the elementary step CF₂C(O)CHC(CF₃)O* + * → CF₃C(O)CHC(CF)O* + F* on Ru(0001) was studied in r²SCAN+rVV10//rev-vdW-DF2 (remark: the same calculation in rev-vdW-DF2 missed its lab check), where its activation barrier relative to the adsorbed reactant equals 0.43 eV.